Q: What does r2SCAN give for Pd8Sn2Te in I4/mmm?
A: The electronic DOS at the Fermi energy is 0.40 per eV per atom.

Task: estimate the r2SCAN result for cubic Sn13Rh4Pr3 in Pm-3n.
Answer: electronic DOS at the Fermi energy 0.31 per eV per atom

Task: estimate the r2SCAN result for tetragonal Ni2ZrLa in P4/mmm.
Answer: electronic DOS at the Fermi energy 0.88 per eV per atom

Q: What does r2SCAN give for tetragonal Nb2Y2Ge2C in I4/mmm?
A: The electronic DOS at the Fermi energy is 0.52 per eV per atom.

Task: estimate the r2SCAN result for tetragonal Pt4Ni3Hf in I4/mmm.
Answer: electronic DOS at the Fermi energy 0.93 per eV per atom

Q: What does r2SCAN give for tetragonal AlZn2Sr5 in I4/mcm?
A: The electronic DOS at the Fermi energy is 0.59 per eV per atom.

Q: What does r2SCAN give for monoclinic AuY6C3 in P2_1/m?
A: The electronic DOS at the Fermi energy is 0.54 per eV per atom.

Task: estimate the r2SCAN result for tetragonal yttrium tetraboride (YB4) in P4/mbm.
Answer: electronic DOS at the Fermi energy 0.099 per eV per atom

Q: What does r2SCAN give for tetragonal Al4Sc5La in P4/mmm?
A: The electronic DOS at the Fermi energy is 0.50 per eV per atom.

Task: estimate the r2SCAN+rVV10 result for Te3Se in P4/mmm.
Answer: electronic DOS at the Fermi energy 0.52 per eV per atom

Q: What does r2SCAN give for orthorhombic V2TiSi6 in C222?
A: The electronic DOS at the Fermi energy is 0.32 per eV per atom.

Q: What does r2SCAN give for tetragonal Zn5Au4Co in P4/mmm?
A: The electronic DOS at the Fermi energy is 0.21 per eV per atom.

Task: estimate the r2SCAN result for monoclinic Ga5WTi6 in C2/m.
Answer: electronic DOS at the Fermi energy 0.74 per eV per atom

Task: estimate the r2SCAN result for cubic AlPd6Y12 in Im-3.
Answer: electronic DOS at the Fermi energy 0.78 per eV per atom

Task: estimate the r2SCAN result for Au8AlGe2 in Immm.
Answer: electronic DOS at the Fermi energy 0.28 per eV per atom

Q: What does r2SCAN+rVV10 give for monoclinic Cu2CeK3Cl9 in C2/m?
A: The electronic DOS at the Fermi energy is 0.45 per eV per atom.

Q: What does r2SCAN give for orthorhombic BeCeH5 in Imm2?
A: The electronic DOS at the Fermi energy is 0.071 per eV per atom.

Q: What does r2SCAN+rVV10 give for monoclinic V2CrTe6 in C2/m?
A: The electronic DOS at the Fermi energy is 0.41 per eV per atom.

Task: estimate the r2SCAN result for Sc5Nb in Cmmm.
Answer: electronic DOS at the Fermi energy 1.09 per eV per atom

Task: estimate the r2SCAN result for orthorhombic PtY2Ge3 in Fmmm.
Answer: electronic DOS at the Fermi energy 0.43 per eV per atom

Q: What does r2SCAN give for FeCo6Si3 in P21/m?
A: The electronic DOS at the Fermi energy is 0.22 per eV per atom.

Task: estimate the r2SCAN result for tetragonal AlRh5Sc2B2 in P4/mbm.
Answer: electronic DOS at the Fermi energy 0.25 per eV per atom

Q: What does r2SCAN give for Zr4ZnP in P4/mcc?
A: The electronic DOS at the Fermi energy is 0.76 per eV per atom.

Q: What does r2SCAN give for trigonal Mn4WNb in P-3m1?
A: The electronic DOS at the Fermi energy is 0.71 per eV per atom.